Relaxed structures from a DFT study of Fe on Ga's site next to interstitial F in GaN (P63mc)

They can include metastable forms and reference structures, such as a clean host or a free molecule. Learned potentials proposed many of the starting structures, and made any amorphous part.

A periodic cell (FFeGa77N78, charge -1, net moment 5 μB), relaxed in HSE06:
157
Lattice="11.1438 -2.7574 5.1846 -1.592 -8.2721 10.3692 6.3679 -5.5148 -10.3692" pbc="T T T"
F 6.369 -5.483 -9.605
N 8.044 -6.486 -8.349
Ga 6.366 -7.339 -7.785
N 6.364 -7.353 -5.817
N 9.563 -7.363 -5.792
N 12.716 -7.354 -5.822
N 4.771 -4.596 -5.812
Ga 6.368 -9.187 -5.187
Ga 4.769 -6.437 -5.189
Ga 7.959 -6.438 -5.192
Ga 11.142 -6.434 -5.174
N 6.367 -9.192 -3.232
N 9.546 -9.193 -3.224
N 12.714 -9.196 -3.225
N 15.832 -9.241 -3.165
N 4.773 -6.437 -3.228
N 7.958 -6.435 -3.232
N 11.146 -6.433 -3.222
N 3.182 -3.676 -3.229
N 6.364 -3.677 -3.235
Ga 4.778 -10.115 -2.586
Ga 7.956 -10.11 -2.59
Ga 11.132 -10.112 -2.587
Ga 14.286 -10.135 -2.559
Ga 6.367 -7.354 -2.593
Ga 9.55 -7.352 -2.596
Ga 12.743 -7.357 -2.595
Ga 15.93 -7.359 -2.596
Ga 4.774 -4.597 -2.595
Ga 7.956 -4.596 -2.601
N 6.467 -12.851 -0.713
N 4.778 -10.085 -0.64
N 7.967 -10.094 -0.637
N 11.142 -10.108 -0.632
N 14.309 -10.122 -0.606
N 3.184 -7.351 -0.636
N 12.74 -7.356 -0.64
N 6.374 -7.347 -0.638
N 9.553 -7.349 -0.643
N 4.78 -4.599 -0.639
N 7.96 -4.594 -0.647
N 11.146 -4.596 -0.646
N 3.193 -1.848 -0.637
Fe 4.779 -11.964 0
Ga 14.328 -11.957 0.011
Ga 7.982 -11.94 -0.011
Ga 11.153 -11.947 0.006
Ga 3.186 -9.191 0.003
Ga 6.368 -9.187 0.006
Ga 9.552 -9.184 0.002
Ga 12.73 -9.19 0.013
Ga 4.779 -6.435 -0.002
Ga 7.963 -6.429 -0.003
Ga 11.147 -6.437 -0.012
Ga 14.329 -6.433 0.001
Ga 3.187 -3.677 0.003
Ga 6.369 -3.677 -0.002
Ga 1.58 -0.915 0.007
N 11.145 -6.452 1.932
N 9.555 -3.678 1.933
N 9.571 -14.709 1.957
N 14.327 -11.954 1.962
N 7.961 -11.949 1.951
N 11.143 -11.946 1.959
N 3.176 -9.166 1.958
N 6.377 -9.167 1.961
N 9.549 -9.193 1.956
N 12.733 -9.194 1.964
N 1.589 -6.425 1.953
N 4.783 -6.434 1.954
N 7.968 -6.425 1.951
N 3.201 -3.693 1.958
N 6.376 -3.677 1.953
N 4.776 -11.841 2.055
Ga 6.356 -12.875 2.588
Ga 9.548 -12.871 2.59
Ga 12.734 -12.869 2.594
Ga 4.776 -10.051 2.631
Ga 7.954 -10.113 2.591
Ga 11.14 -10.11 2.596
Ga 14.328 -10.114 2.595
Ga 9.554 -7.353 2.59
Ga 12.736 -7.353 2.594
Ga 3.181 -7.338 2.59
Ga 6.38 -7.34 2.596
Ga 1.592 -4.583 2.585
Ga 4.788 -4.601 2.595
Ga 7.972 -4.588 2.597
Ga 11.146 -4.61 2.571
Ga 3.225 -1.862 2.624
Ga 6.38 -1.837 2.593
N 14.235 -15.605 4.471
N 9.549 -12.868 4.548
N 12.726 -12.852 4.547
N 1.596 -10.109 4.541
N 7.954 -10.113 4.549
N 11.139 -10.107 4.549
N 9.542 -7.367 4.544
N 12.745 -7.366 4.546
N 3.186 -7.346 4.543
N 11.145 -4.67 4.485
N 1.592 -4.587 4.54
N 4.778 -4.599 4.55
N 7.954 -4.602 4.546
N 6.368 -12.869 4.557
N 4.773 -10.082 4.584
N 6.37 -7.349 4.55
Ga 12.717 -14.698 5.171
Ga 7.955 -11.952 5.183
Ga 4.773 -11.941 5.171
Ga 11.138 -11.944 5.184
Ga 3.176 -9.18 5.196
Ga 6.371 -9.183 5.197
Ga 9.545 -9.195 5.184
Ga 12.737 -9.194 5.184
Ga 1.596 -6.424 5.171
Ga 4.779 -6.433 5.187
Ga 7.962 -6.429 5.189
Ga 11.144 -6.45 5.169
Ga 3.187 -3.683 5.193
Ga 6.373 -3.678 5.189
Ga 9.566 -3.669 5.19
N 12.734 -14.704 7.133
N 7.96 -11.949 7.139
N 11.144 -11.946 7.138
N 3.176 -9.187 7.146
N 6.365 -9.196 7.148
N 9.55 -9.191 7.138
N 7.947 -6.45 7.143
N 1.609 -6.422 7.113
N 4.775 -6.436 7.141
N 11.142 -6.433 7.13
Ga 0.019 -7.349 7.749
Ga 9.553 -12.866 7.773
Ga 12.742 -12.868 7.771
Ga 1.584 -10.109 7.785
Ga 4.768 -10.114 7.773
Ga 7.96 -10.111 7.776
Ga 11.144 -10.107 7.771
Ga 6.363 -7.36 7.78
Ga 3.182 -7.35 7.781
Ga 9.552 -7.347 7.772
N 4.774 -10.114 9.725
N 7.961 -10.109 9.726
N 11.147 -10.107 9.723
N 3.21 -7.352 9.733
N 6.372 -7.352 9.73
N 9.553 -7.35 9.727
Ga 7.961 -11.949 10.359
Ga 11.147 -11.949 10.358
Ga 3.181 -9.193 10.371
Ga 6.362 -9.191 10.356
Ga 9.554 -9.189 10.362
N 11.146 -11.953 12.302
N 6.358 -9.181 12.297
N 9.556 -9.19 12.308
Ga 7.948 -10.104 12.933

A periodic cell (FFeGa77N78, net moment 4 μB), relaxed in HSE06:
157
Lattice="11.1438 -2.7574 5.1846 -1.592 -8.2721 10.3692 6.3679 -5.5148 -10.3692" pbc="T T T"
N 7.963 -6.431 -8.419
Ga 6.367 -7.349 -7.801
N 6.368 -7.337 -5.851
N 9.571 -7.358 -5.842
N 12.739 -7.354 -5.828
N 4.773 -4.594 -5.834
Ga 6.368 -9.15 -5.197
Ga 4.758 -6.441 -5.23
Ga 7.977 -6.44 -5.229
Ga 11.151 -6.434 -5.188
N 4.698 -6.489 -3.305
N 8.037 -6.49 -3.305
N 6.365 -3.623 -3.27
N 9.568 -9.205 -3.234
N 12.735 -9.191 -3.241
N 15.915 -9.191 -3.24
N 6.368 -9.08 -3.188
N 11.163 -6.432 -3.233
N 3.171 -3.672 -3.235
Ga 4.753 -10.088 -2.568
Ga 7.983 -10.089 -2.57
Ga 11.156 -10.119 -2.593
Ga 14.322 -10.114 -2.61
Ga 9.589 -7.372 -2.601
Ga 12.746 -7.355 -2.594
Ga 15.918 -7.353 -2.599
Fe 6.368 -7.308 -2.565
Ga 4.771 -4.591 -2.596
Ga 7.963 -4.591 -2.594
F 6.37 -5.644 -1.869
N 14.309 -10.119 -0.664
N 6.366 -12.866 -0.636
N 4.763 -10.132 -0.628
N 7.972 -10.136 -0.63
N 11.142 -10.114 -0.64
N 6.368 -7.489 -0.569
N 3.177 -7.357 -0.644
N 9.558 -7.358 -0.644
N 12.737 -7.354 -0.641
N 4.71 -4.563 -0.597
N 8.03 -4.56 -0.595
N 11.163 -4.591 -0.634
N 3.176 -1.829 -0.637
Ga 4.767 -11.965 0.005
Ga 7.97 -11.969 0.004
Ga 11.145 -11.952 -0.001
Ga 14.319 -11.946 -0.002
Ga 6.369 -9.277 0.044
Ga 9.553 -9.194 0.005
Ga 12.731 -9.191 -0.005
Ga 4.769 -6.435 0
Ga 7.968 -6.433 -0.001
Ga 11.146 -6.43 -0.001
Ga 14.328 -6.433 -0.003
Ga 3.151 -3.662 0.02
Ga 6.369 -3.685 -0.008
Ga 1.59 -0.916 -0.002
N 9.557 -14.709 1.946
N 4.774 -11.951 1.955
N 7.964 -11.955 1.955
N 11.14 -11.95 1.954
N 14.31 -11.962 1.953
N 3.182 -9.189 1.955
N 6.37 -9.217 1.984
N 9.546 -9.193 1.957
N 12.715 -9.191 1.95
N 1.592 -6.429 1.96
N 4.776 -6.441 1.955
N 7.959 -6.437 1.954
N 11.14 -6.43 1.954
N 3.169 -3.676 1.972
N 6.368 -3.68 1.953
N 9.569 -3.661 1.975
Ga 6.369 -12.866 2.588
Ga 9.553 -12.875 2.592
Ga 12.722 -12.878 2.594
Ga 4.767 -10.114 2.6
Ga 7.966 -10.122 2.608
Ga 11.133 -10.113 2.596
Ga 14.29 -10.128 2.585
Ga 3.182 -7.351 2.595
Ga 6.368 -7.363 2.587
Ga 9.551 -7.354 2.592
Ga 12.73 -7.352 2.593
Ga 1.583 -4.591 2.602
Ga 4.774 -4.597 2.582
Ga 7.965 -4.592 2.582
Ga 11.151 -4.593 2.599
Ga 3.19 -1.838 2.583
Ga 6.369 -1.845 2.587
N 14.323 -15.628 4.547
N 6.371 -12.864 4.538
N 9.554 -12.869 4.546
N 12.733 -12.869 4.547
N 1.597 -10.108 4.546
N 4.772 -10.099 4.542
N 6.366 -7.356 4.543
N 9.546 -7.356 4.546
N 12.718 -7.352 4.547
N 3.179 -7.344 4.55
N 4.776 -4.599 4.54
N 7.958 -4.6 4.54
N 7.964 -10.114 4.557
N 11.142 -10.111 4.55
N 1.581 -4.58 4.566
N 11.143 -4.597 4.551
Ga 12.734 -14.706 5.184
Ga 7.962 -11.953 5.188
Ga 4.774 -11.939 5.173
Ga 11.142 -11.948 5.187
Ga 14.323 -11.949 5.189
Ga 3.183 -9.186 5.186
Ga 6.369 -9.193 5.184
Ga 9.552 -9.191 5.192
Ga 12.733 -9.188 5.187
Ga 1.59 -6.423 5.189
Ga 4.778 -6.435 5.181
Ga 7.956 -6.438 5.178
Ga 11.133 -6.437 5.183
Ga 3.192 -3.674 5.179
Ga 6.367 -3.678 5.174
Ga 9.546 -3.68 5.175
N 12.739 -14.703 7.136
N 7.972 -11.948 7.138
N 11.147 -11.945 7.141
N 3.174 -9.173 7.139
N 6.377 -9.184 7.138
N 9.555 -9.186 7.147
N 1.581 -6.403 7.144
N 4.778 -6.437 7.136
N 7.961 -6.437 7.134
N 11.139 -6.434 7.138
Ga 9.558 -12.867 7.782
Ga 12.736 -12.866 7.778
Ga 1.592 -10.107 7.779
Ga 4.775 -10.094 7.764
Ga 7.962 -10.109 7.781
Ga 11.145 -10.108 7.781
Ga 6.37 -7.354 7.775
Ga 0.001 -7.343 7.782
Ga 3.181 -7.341 7.776
Ga 9.551 -7.348 7.78
N 4.78 -10.113 9.723
N 7.977 -10.092 9.737
N 11.148 -10.102 9.737
N 3.19 -7.36 9.728
N 6.368 -7.356 9.73
N 9.562 -7.332 9.746
Ga 7.995 -11.927 10.392
Ga 11.155 -11.944 10.372
Ga 3.189 -9.2 10.361
Ga 6.369 -9.196 10.365
Ga 9.562 -9.174 10.372
N 11.146 -11.937 12.327
N 6.368 -9.196 12.321
N 9.565 -9.159 12.329
Ga 7.966 -10.097 12.966

A periodic cell (FFeGa77N78, charge +1, net moment 3 μB), relaxed in HSE06:
157
Lattice="11.1438 -2.7574 5.1846 -1.592 -8.2721 10.3692 6.3679 -5.5148 -10.3692" pbc="T T T"
N 7.961 -6.434 -8.417
Ga 6.372 -7.352 -7.789
N 6.368 -7.353 -5.829
N 9.552 -7.35 -5.824
N 12.73 -7.355 -5.815
N 4.772 -4.614 -5.813
Ga 6.373 -9.193 -5.217
Ga 4.776 -6.452 -5.191
Ga 7.961 -6.435 -5.187
Ga 11.141 -6.433 -5.182
N 6.352 -9.19 -3.249
N 9.546 -9.187 -3.234
N 12.727 -9.189 -3.239
N 15.925 -9.189 -3.243
N 4.771 -6.445 -3.222
N 7.956 -6.438 -3.231
N 11.142 -6.433 -3.228
N 3.188 -3.679 -3.23
N 6.369 -3.685 -3.234
Ga 7.965 -10.115 -2.601
Ga 11.137 -10.112 -2.607
Ga 14.327 -10.088 -2.649
Ga 6.378 -7.359 -2.586
Ga 9.552 -7.352 -2.594
Ga 12.73 -7.354 -2.589
Ga 15.922 -7.358 -2.584
Ga 4.784 -4.57 -2.585
Ga 7.964 -4.598 -2.592
Ga 4.858 -10.142 -2.523
N 14.327 -10.126 -0.658
N 6.371 -12.872 -0.631
N 4.786 -10.12 -0.587
N 7.957 -10.108 -0.645
N 11.143 -10.11 -0.648
N 6.372 -7.353 -0.635
N 9.554 -7.353 -0.641
N 12.738 -7.366 -0.632
N 4.784 -4.587 -0.636
N 7.964 -4.592 -0.639
N 11.143 -4.595 -0.635
N 3.186 -1.84 -0.642
Ga 14.327 -12.015 -0.47
N 3.184 -7.304 -0.53
Ga 4.778 -11.972 0.02
Ga 11.137 -11.952 -0.04
Ga 7.959 -11.95 -0.005
Ga 3.185 -9.199 0.043
Ga 6.384 -9.185 0.022
Ga 9.552 -9.19 -0.009
Ga 12.735 -9.205 -0.009
Ga 4.824 -6.402 0.04
Ga 7.971 -6.427 -0.001
Ga 11.144 -6.434 -0.006
Ga 14.328 -6.44 -0.001
Ga 3.188 -3.671 0.002
Ga 6.379 -3.664 0
Ga 1.597 -0.922 -0.001
F 14.319 -13.014 1.119
N 7.965 -11.951 1.948
N 11.162 -11.949 1.928
N 9.557 -9.196 1.947
N 11.14 -6.431 1.949
N 9.55 -3.667 1.949
N 9.547 -14.707 1.951
N 4.777 -11.958 1.967
N 3.181 -9.198 1.976
N 6.37 -9.192 1.965
N 12.741 -9.193 1.958
N 1.581 -6.43 1.969
N 4.78 -6.435 1.973
N 7.962 -6.434 1.953
N 3.189 -3.676 1.951
N 6.367 -3.684 1.952
Ga 6.374 -12.872 2.594
Ga 9.548 -12.872 2.584
Ga 4.777 -10.118 2.596
Ga 7.964 -10.117 2.583
Ga 11.141 -10.116 2.587
Ga 3.178 -7.355 2.593
Ga 6.376 -7.354 2.6
Ga 9.551 -7.356 2.585
Ga 12.73 -7.323 2.589
Ga 1.601 -4.587 2.593
Ga 4.776 -4.59 2.593
Ga 7.963 -4.593 2.587
Ga 11.142 -4.585 2.581
Ga 6.348 -1.856 2.601
Ga 3.182 -1.837 2.591
Ga 12.656 -12.901 2.652
N 14.341 -11.609 2.681
Fe 14.329 -9.93 2.756
N 14.326 -15.621 4.547
N 6.37 -12.871 4.547
N 9.558 -12.867 4.54
N 4.768 -10.123 4.542
N 7.96 -10.122 4.529
N 11.149 -10.117 4.536
N 3.174 -7.36 4.538
N 6.365 -7.358 4.55
N 9.556 -7.356 4.541
N 12.74 -7.346 4.536
N 1.602 -4.595 4.544
N 4.774 -4.59 4.539
N 7.96 -4.595 4.544
N 11.146 -4.584 4.531
N 12.731 -12.877 4.589
N 1.59 -10.119 4.552
Ga 12.733 -14.729 5.204
Ga 4.776 -11.959 5.181
Ga 7.961 -11.953 5.183
Ga 11.132 -11.946 5.206
Ga 3.182 -9.196 5.181
Ga 6.365 -9.212 5.157
Ga 9.545 -9.206 5.157
Ga 12.687 -9.158 5.219
Ga 1.588 -6.436 5.181
Ga 4.759 -6.43 5.154
Ga 7.96 -6.435 5.167
Ga 11.15 -6.416 5.154
Ga 3.186 -3.672 5.181
Ga 6.362 -3.678 5.176
Ga 9.555 -3.675 5.17
N 7.96 -11.951 7.138
N 11.144 -11.953 7.15
N 3.186 -9.194 7.134
N 6.365 -9.222 7.1
N 9.555 -9.22 7.101
N 1.589 -6.434 7.135
N 4.745 -6.422 7.095
N 7.961 -6.443 7.137
N 11.174 -6.42 7.096
N 12.736 -14.716 7.153
Ga 6.313 -7.381 7.662
Ga 9.607 -7.381 7.667
Ga 9.548 -12.869 7.782
Ga 12.731 -12.876 7.788
Ga 1.596 -10.109 7.775
Ga 4.776 -10.114 7.774
Ga 7.959 -10.11 7.772
Ga 11.137 -10.118 7.79
Ga 0.015 -7.372 7.786
Ga 3.177 -7.355 7.766
N 6.289 -7.373 9.589
N 9.63 -7.373 9.595
N 4.778 -10.107 9.727
N 7.96 -10.091 9.732
N 11.139 -10.113 9.737
N 3.174 -7.353 9.721
Ga 7.962 -11.935 10.364
Ga 11.144 -11.95 10.37
Ga 3.185 -9.191 10.364
Ga 6.365 -9.17 10.369
Ga 9.553 -9.171 10.374
N 11.15 -11.957 12.321
N 6.329 -9.204 12.346
N 9.585 -9.201 12.35
Ga 7.957 -10.101 12.959

A periodic cell (FFeGa77N78, net moment 4 μB), relaxed in HSE06:
157
Lattice="11.1438 -2.7574 5.1846 -1.592 -8.2721 10.3692 6.3679 -5.5148 -10.3692" pbc="T T T"
N 7.961 -6.431 -8.411
Ga 6.372 -7.35 -7.783
N 12.722 -7.358 -5.802
N 6.373 -7.344 -5.827
N 9.551 -7.347 -5.819
N 4.774 -4.602 -5.813
Ga 6.378 -9.184 -5.205
Ga 9.554 -9.185 -5.185
Ga 4.784 -6.439 -5.175
Ga 7.961 -6.428 -5.18
Ga 11.139 -6.429 -5.175
N 6.352 -9.193 -3.239
N 9.546 -9.183 -3.231
N 12.727 -9.188 -3.233
N 15.925 -9.187 -3.237
N 4.801 -6.406 -3.228
N 7.961 -6.431 -3.226
N 11.142 -6.427 -3.221
N 3.19 -3.672 -3.229
N 6.375 -3.664 -3.228
Ga 7.957 -10.108 -2.596
Ga 11.135 -10.108 -2.601
Ga 14.328 -10.087 -2.635
Ga 6.37 -7.353 -2.59
Ga 12.729 -7.35 -2.584
Ga 15.922 -7.354 -2.579
Ga 9.551 -7.347 -2.588
Ga 4.789 -4.575 -2.589
Ga 7.961 -4.59 -2.59
Ga 4.816 -10.134 -2.511
N 6.378 -12.874 -0.618
N 4.802 -10.125 -0.566
N 7.961 -10.106 -0.639
N 11.139 -10.102 -0.646
N 14.329 -10.113 -0.649
N 6.373 -7.352 -0.633
N 12.736 -7.356 -0.632
N 3.185 -7.337 -0.579
N 9.553 -7.346 -0.635
N 4.785 -4.588 -0.635
N 7.963 -4.586 -0.636
N 11.142 -4.588 -0.629
N 3.19 -1.838 -0.637
Ga 14.329 -12.001 -0.414
Ga 4.784 -11.967 0.025
Ga 7.961 -11.946 0.004
Ga 11.135 -11.942 -0.024
Ga 3.183 -9.206 0.012
Ga 6.382 -9.186 0.025
Ga 9.551 -9.185 -0.003
Ga 12.728 -9.195 0.002
Ga 4.798 -6.418 0.016
Ga 7.964 -6.423 0
Ga 11.144 -6.427 0.002
Ga 14.328 -6.432 0.003
Ga 3.19 -3.673 -0.001
Ga 6.375 -3.659 0.003
Ga 1.601 -0.921 0.005
F 14.328 -13.281 0.954
N 11.159 -11.953 1.942
N 12.714 -9.162 1.949
N 9.542 -14.705 1.958
N 4.778 -11.957 1.974
N 7.965 -11.947 1.957
N 3.18 -9.196 1.966
N 6.373 -9.187 1.972
N 9.552 -9.191 1.951
N 1.583 -6.429 1.959
N 4.775 -6.435 1.963
N 7.961 -6.428 1.955
N 11.138 -6.417 1.954
N 3.188 -3.673 1.951
N 6.362 -3.683 1.956
N 9.549 -3.661 1.954
N 14.327 -11.795 2.455
Ga 6.374 -12.868 2.601
Ga 9.555 -12.867 2.592
Ga 4.774 -10.112 2.591
Ga 7.964 -10.112 2.59
Ga 11.147 -10.113 2.585
Ga 3.176 -7.357 2.586
Ga 6.371 -7.349 2.595
Ga 9.554 -7.35 2.584
Ga 12.731 -7.331 2.584
Ga 1.6 -4.589 2.59
Ga 4.774 -4.594 2.588
Ga 7.962 -4.586 2.587
Ga 11.143 -4.577 2.583
Ga 6.342 -1.854 2.613
Ga 3.18 -1.836 2.595
Ga 12.695 -12.891 2.674
Fe 14.328 -10.012 2.671
N 9.551 -12.864 4.549
N 4.77 -10.114 4.542
N 7.961 -10.115 4.535
N 11.148 -10.116 4.539
N 3.172 -7.355 4.536
N 6.365 -7.35 4.547
N 9.557 -7.351 4.54
N 12.744 -7.349 4.535
N 1.605 -4.59 4.544
N 4.773 -4.588 4.537
N 7.961 -4.589 4.545
N 11.148 -4.581 4.535
N 14.326 -15.617 4.558
N 6.369 -12.864 4.554
N 12.709 -12.884 4.618
N 1.589 -10.11 4.553
Ga 12.726 -14.724 5.212
Ga 4.775 -11.948 5.188
Ga 7.96 -11.947 5.189
Ga 11.13 -11.945 5.214
Ga 3.182 -9.19 5.183
Ga 6.366 -9.202 5.16
Ga 9.552 -9.2 5.16
Ga 12.714 -9.176 5.197
Ga 1.587 -6.43 5.185
Ga 4.757 -6.427 5.153
Ga 7.961 -6.429 5.165
Ga 11.157 -6.418 5.152
Ga 6.361 -3.679 5.182
Ga 9.557 -3.67 5.175
N 7.96 -11.944 7.142
N 3.189 -9.187 7.138
N 6.368 -9.206 7.103
N 9.555 -9.209 7.104
N 1.595 -6.43 7.14
N 4.745 -6.415 7.092
N 7.962 -6.432 7.129
N 11.177 -6.414 7.092
N 12.734 -14.715 7.162
N 11.138 -11.944 7.161
Ga 6.318 -7.364 7.669
Ga 9.606 -7.366 7.671
Ga 9.546 -12.862 7.79
Ga 12.732 -12.87 7.785
Ga 1.6 -10.109 7.778
Ga 4.782 -10.101 7.782
Ga 7.96 -10.1 7.777
Ga 11.137 -10.107 7.792
Ga 0.024 -7.369 7.798
Ga 3.181 -7.348 7.772
N 6.278 -7.346 9.586
N 9.645 -7.347 9.588
N 4.783 -10.098 9.735
N 7.96 -10.09 9.73
N 11.137 -10.101 9.741
N 3.174 -7.349 9.728
Ga 7.96 -11.927 10.367
Ga 11.144 -11.938 10.373
Ga 3.188 -9.188 10.371
Ga 6.375 -9.147 10.387
Ga 9.545 -9.149 10.39
N 11.156 -11.954 12.326
N 6.313 -9.212 12.37
N 9.603 -9.213 12.372
Ga 7.957 -10.093 12.966

A periodic cell (FFeGa77N78, charge +1, net moment 3 μB), relaxed in HSE06:
157
Lattice="11.1438 -2.7574 5.1846 -1.592 -8.2721 10.3692 6.3679 -5.5148 -10.3692" pbc="T T T"
N 7.962 -6.431 -8.417
Ga 6.362 -7.352 -7.818
N 6.362 -7.343 -5.862
N 9.559 -7.356 -5.83
N 12.732 -7.353 -5.824
N 4.772 -4.592 -5.835
Ga 4.755 -6.44 -5.259
Ga 7.954 -6.438 -5.268
Ga 6.362 -9.155 -5.208
Ga 11.146 -6.43 -5.191
N 4.74 -6.507 -3.319
N 8.028 -6.479 -3.306
N 6.366 -3.612 -3.271
N 9.56 -9.209 -3.231
N 12.728 -9.189 -3.24
N 15.91 -9.189 -3.241
N 6.365 -9.057 -3.182
N 11.134 -6.43 -3.233
N 3.178 -3.679 -3.239
Ga 4.742 -10.104 -2.565
Ga 7.984 -10.102 -2.563
Ga 11.156 -10.126 -2.591
Ga 14.318 -10.114 -2.616
Ga 9.597 -7.401 -2.571
Ga 12.739 -7.357 -2.594
Ga 15.913 -7.351 -2.604
Fe 6.342 -7.319 -2.554
Ga 4.78 -4.571 -2.595
Ga 7.96 -4.54 -2.576
F 6.39 -5.643 -1.888
N 14.308 -10.119 -0.664
N 6.366 -12.868 -0.635
N 4.767 -10.133 -0.63
N 7.976 -10.141 -0.629
N 11.143 -10.114 -0.638
N 6.389 -7.5 -0.605
N 3.188 -7.359 -0.648
N 9.557 -7.362 -0.636
N 12.734 -7.354 -0.643
N 4.72 -4.567 -0.603
N 8.031 -4.554 -0.592
N 11.162 -4.591 -0.632
N 3.179 -1.833 -0.637
Ga 4.767 -11.97 0.004
Ga 7.97 -11.977 0.006
Ga 11.144 -11.954 0
Ga 14.317 -11.95 -0.007
Ga 6.376 -9.291 0.041
Ga 9.557 -9.201 0.014
Ga 12.731 -9.191 -0.009
Ga 4.764 -6.426 0.001
Ga 7.982 -6.42 0.009
Ga 11.152 -6.427 0.005
Ga 14.326 -6.43 -0.007
Ga 3.153 -3.663 0.019
Ga 6.371 -3.676 0.001
Ga 1.59 -0.919 -0.004
N 14.314 -11.966 1.95
N 12.737 -9.192 1.948
N 4.783 -6.443 1.946
N 9.555 -14.709 1.951
N 7.963 -11.954 1.957
N 11.142 -11.95 1.954
N 4.771 -11.949 1.954
N 3.182 -9.19 1.953
N 6.373 -9.212 1.975
N 9.554 -9.194 1.96
N 1.595 -6.431 1.958
N 7.961 -6.437 1.952
N 11.144 -6.433 1.956
N 3.172 -3.678 1.972
N 6.368 -3.68 1.955
N 9.57 -3.663 1.977
Ga 6.366 -12.863 2.583
Ga 9.553 -12.874 2.593
Ga 12.719 -12.883 2.594
Ga 4.768 -10.111 2.597
Ga 7.969 -10.121 2.608
Ga 11.142 -10.116 2.598
Ga 14.292 -10.147 2.59
Ga 3.183 -7.353 2.594
Ga 6.373 -7.363 2.591
Ga 9.555 -7.355 2.595
Ga 12.735 -7.352 2.596
Ga 1.583 -4.594 2.6
Ga 4.776 -4.597 2.584
Ga 7.966 -4.59 2.586
Ga 11.153 -4.594 2.602
Ga 3.187 -1.838 2.58
Ga 6.368 -1.844 2.59
N 14.321 -15.626 4.548
N 6.367 -12.862 4.541
N 9.553 -12.868 4.547
N 12.734 -12.868 4.546
N 1.597 -10.107 4.545
N 4.774 -10.095 4.538
N 11.147 -10.111 4.549
N 6.366 -7.354 4.541
N 9.546 -7.356 4.545
N 12.724 -7.354 4.547
N 3.18 -7.342 4.546
N 4.772 -4.598 4.54
N 7.955 -4.599 4.541
N 7.964 -10.112 4.555
N 1.578 -4.579 4.569
N 11.143 -4.598 4.554
Ga 12.73 -14.706 5.182
Ga 14.324 -11.953 5.191
Ga 4.771 -11.93 5.168
Ga 7.963 -11.949 5.183
Ga 11.144 -11.948 5.187
Ga 3.183 -9.183 5.183
Ga 6.37 -9.19 5.183
Ga 9.554 -9.191 5.19
Ga 12.735 -9.188 5.187
Ga 1.59 -6.427 5.187
Ga 4.777 -6.435 5.181
Ga 7.956 -6.437 5.179
Ga 11.135 -6.439 5.181
Ga 3.189 -3.679 5.18
Ga 6.364 -3.678 5.174
Ga 9.544 -3.68 5.173
N 12.727 -14.702 7.135
N 7.971 -11.947 7.136
N 11.143 -11.947 7.14
N 3.172 -9.17 7.136
N 6.377 -9.182 7.137
N 9.556 -9.188 7.145
N 1.577 -6.403 7.142
N 4.776 -6.438 7.135
N 7.96 -6.437 7.134
N 11.14 -6.438 7.136
Ga 9.556 -12.861 7.787
Ga 12.734 -12.865 7.778
Ga 1.593 -10.107 7.779
Ga 4.773 -10.079 7.766
Ga 7.964 -10.101 7.781
Ga 11.146 -10.109 7.78
Ga 6.37 -7.352 7.775
Ga 0.001 -7.349 7.783
Ga 3.179 -7.341 7.777
Ga 9.55 -7.349 7.776
N 4.78 -10.111 9.724
N 7.977 -10.092 9.736
N 11.148 -10.104 9.735
N 3.19 -7.362 9.729
N 6.367 -7.355 9.729
N 9.56 -7.334 9.745
Ga 8 -11.921 10.398
Ga 11.156 -11.944 10.373
Ga 3.189 -9.2 10.364
Ga 6.37 -9.195 10.366
Ga 9.563 -9.177 10.37
N 11.147 -11.941 12.327
N 6.368 -9.198 12.322
N 9.566 -9.163 12.327
Ga 7.964 -10.099 12.967
